crystal & space group & case & method & remark & result \\
\hline
InGaZnO$_4$ (amorphous, quench rate = 270 K/ps) & - & O atom (bonded to 1 In, 1 Ga and 1 Zn; 3.29 Å from the defect) at interstitial H (charge +1; as a hydroxyl; nearest metals Ga at 2.6 Å, Zn at 2.7 Å, In at 2.7 Å, In at 3.0 Å and In at 3.0 Å) & r²SCAN & not checked against measurements; a learned potential made the glass; includes a lasting rearrangement of the glass; without the cell's charged background, about 0.2 eV higher per unit of positive charge; with the core hole its sign may differ & ΔE$_B$(O 1s, initial state) with respect to the pristine-film O average -0.10 eV; initial-state O 1s core-level binding energy shift relative to the same atom in the defect-free structure -0.07 eV \\
BBr$_3$/Mo(110) & - & - & optB88-vdW//rev-vdW-DF2 & the same calculation in rev-vdW-DF2 missed its lab check; some starts fell apart, so it may be short-lived & E$_{ad}$ (negative = bound) -0.89 eV; formation energy w.r.t. HBr(g) + BH$_3$(g) + H$_2$(g) -2.99 eV \\
gas-phase dissociation IrCp(CO)(PF3) → IrCp(CO) + PF3 & - & - & r2SCAN-D4//ωB97X-D3(BJ) & not checked against measurements; a ground state's spin is unsure & BDE at 0 K 3.00 eV \\
a-InGaZnO (In:Ga:Zn = 3:1:1) & - & In atom (bonded to 6 O; 3.12 Å from the defect) at interstitial H (charge +1; as a hydroxyl; nearest metals In at 2.5 Å, Zn at 2.6 Å, In at 2.8 Å, In at 2.8 Å and Zn at 2.8 Å) & HSE06 on r2SCAN geometries & such values missed their lab check, which had only other elements; a learned potential made the glass; includes a lasting rearrangement of the glass & quadrupole coupling constant C_Q of ¹¹⁵In -124 MHz \\
Lu5In3 & P63/mcm & r2SCAN structure & PBEsol + Boltzmann transport with a constant mean free path & the same calculation in r2SCAN missed its lab check; a lower, magnetic state may exist & apparent carrier density 1/(e·abs(⟨R$_H$⟩)) at 295 K 2.00 ×10²² cm⁻³; Hall mobility at 295 K divided by the mean free path in nm 1.23 cm2/V·s \\
polar Pca2₁ phase of ZrO$_2$ with 3.12 cat.% Mg and compensating vacancies on 1.56% of O sites & - & film orientation (111), biaxial strain +2%, one Zr$_{31}$MgO$_{63}$ SQS, switching path: uniform, via tetragonal & LDA & not checked against measurements & polarization switching barrier 16.4 meV per formula unit; energy difference between the reversed and initial states at fixed dopant positions 4.7 meV per formula unit; spontaneous polarisation along c, taken as half the switched charge 46.0 μC/cm2 \\
ZnO (P63mc) with Al on 2.78% of the Zn sites (1.2×10²¹ cm⁻³) & - & periodic array of neutral dopants, at the undoped r2SCAN lattice, no spin-orbit coupling & TASK on r2SCAN geometries & not checked against measurements & doped-to-undoped band velocity ratio at the Fermi surface, corrected for supercell band folding 1; unfolded spectral weight at the Fermi level 99 %; relative Al weight in the band's Fermi-surface states 0.6 %; projected weight of the undoped band on the atom to be replaced, at the Fermi surface 1.2 % \\
the aqueous equilibrium HF ⇌ F⁻ + H⁺ & - & - & PBE0-D3(BJ)/SMD//B3LYP-D4 with no outer waters and a literature proton hydration energy & the same calculation in ωB97M-V/SMD missed its lab check; the method's mean absolute error on like measurements is 3.8 log units & pKa value at 25 °C 14.1 \\
the gas-phase dissociation GeCl2(py) → GeCl(py) + Cl & - & py: pyridine & ωB97M-V//ωB97X-D3(BJ) & not checked against measurements & BDE at 0 K 4.11 eV \\
gas-phase ion-pair formation e⁻ + MoCp(allyl)(CO) → MoCp(allyl)⁻ + CO⁺ + e⁻ & - & - & B2GP-PLYP-D3(BJ)//ωB97X-D3(BJ) & not checked against measurements; a ground state's spin is unsure & thermochemical onset at 0 K 15.30 eV \\
H$_2$O on Si(111) terminated by one CH$_3$ group per surface Si atom & - & associative (non-dissociative) adsorption at 0.87 nm⁻² & RPA@PBEsol//r2SCAN+rVV10 & not checked against measurements & energy of adsorption, negative when adsorption is favorable -0.07 eV \\
gaseous AlH2(NHMe) & - & name: dihydrido(methylamido)aluminium & PBE0-D3(BJ)//ωB97X-D3(BJ) & - & VIE 9.03 eV \\
fcc rhodium metal & - & vacancy–Ta complex (V$_{\mathrm{Rh}}$–Ta$_{\mathrm{Rh}}$), at the energy minimum of the migration path & r²SCAN & a rival form or path lies close; the same calculation in PBEsol missed its lab check & V$_{rel}$ -1.6 Å^3 \\
Nb in place of one Ti atom 1.8 Å below the Si-terminated C54-TiSi2(111) surface & - & axes a < b < c & rev-vdW-DF2 & this method missed its lab check on pure metals; the clean surface is partly reconstructed; reference state: run without spin, though it may be magnetic & solute segregation energy (zero at the corresponding site 4.7 Å deep, negative where this site is more stable) 0.10 eV \\
gaseous PdOBr⁺ & - & triplet, cation of: bromooxopalladium & r2SCAN-D4//ωB97X-D3(BJ) & the singlet is spin-contaminated, so the true gap may differ much; a ground state's spin is unsure & relative electronic energy of the singlet (triplet = 0) 0.27 eV \\
gaseous RuBr4 & - & name: ruthenium tetrabromide & ωB97M-V//ωB97X-D3(BJ) & - & ΔE$_{elec}$(triplet − singlet) 0.32 eV; quintet-state electronic energy relative to the singlet state 0.33 eV \\
dissociative electron attachment to gas-phase HCO yielding CH⁻ + O & - & - & B2GP-PLYP-D3(BJ)//ωB97X-D3(BJ) & not checked against measurements & thermochemical onset at 0 K 7.06 eV \\
gaseous BH3(PMe3) & - & name: trihydrido(trimethylphosphine)boron & ωB97X-D3(BJ) & - & ZPE 3.940 eV \\
an adlayer of atomic Zn on Co(0001) & - & 0.85 nm² cell & r2SCAN+rVV10//rev-vdW-DF2 & not checked against measurements & average binding energy per adsorbate at 1.2 per nm², with negative meaning bound -1.75 eV \\
gas-phase reaction O2 → 2 O & - & - & rev-vdW-DF2//PBE0-D3(BJ) & not checked against measurements & reaction enthalpy at 298 K 585.4 kJ/mol \\
OH-terminated α-Al$_2$O$_3$(0001) with 15.3 bridging OH nm⁻² & - & loss peak (mostly the O-H stretch of OH bonded to two Al; the higher in wavenumber of 2 such) in the infrared difference spectrum (after less before, reacting groups only, field normal to the surface, 20 cm-1 line width) of the step O-H* + SiMe3Cl → O-SiMe3* + HCl, 1.4 nm² per periodic cell & r2SCAN+rVV10 & such values missed their lab check in r2SCAN+rVV10; the product may have lower forms & harmonic vibrational wavenumber ν̃ 3868 cm^-1 \\
amorphous HfO2 with 6.7 OH per nm² & - & reaction O-[C3H9Si]* + Hf(NMe2)4 → O-Hf(NMe2)3* + [C3H9Si]NMe2 (Hf(NMe2)4 = tetrakis(dimethylamido)hafnium) at a full inhibitor layer of (diethylamino)trimethylsilane (bound by SiMe3(NEt2) + H* → SiC3H9* + C4H11N; 2.5 per nm²), less one molecule per cell,, 1.19 nm² cell, gas at 10 Pa & transition-state theory on optB88-vdW//r2SCAN+rVV10 & not checked against measurements; an unconfirmed saddle; one patch of a glass that a learned potential made; other bonds change too; with estimated vibrations & log10 of the forward rate constant from the adsorbed state (s⁻¹) at 250 °C -7.5 \\
the gas-phase dissociation SnMe2(OH) → SnMe(OH) + CH3 & - & - & CCSD(T)//ωB97X-D3(BJ) & not checked against measurements & BDE at 0 K 1.22 eV \\
[Co(C$_2$H$_7$NO)(H$_2$O)$_4$]3+ in water & - & octahedral, singlet, ligand bound by 1 alcohol OH and 1 amine N, protonated at coordinated alcohol O; ligand, in any protonation state: ethanolamine & B3LYP-D4/C-PCM with no outer waters & - & maximum harmonic frequency ω$_{max}$ 3776 cm^-1 \\